Q: What does DFT-LDA give for Co4Pd3 (space group P3m1)?
A: The electronic DOS in a window of about ±0.4 eV centered on the Fermi energy is 1.159 states/eV per atom, the spin polarization near EF is -61.23 % and the largest atomic spin magnetic moment is 1.901 μ_B.

Q: What does PET-MAD-S 1.6 (machine-learned potential) give for tetragonal TlLi2AsS4 (space group I-42m)?
A: The modulus of rigidity (Hill average) is 13.89 GPa, the polycrystalline Young's modulus (Hill) is 36.25 GPa, the C11 is 56.19 GPa, the C12 is 29.83 GPa, the C13 is 20.13 GPa and the C33 is 36.83 GPa.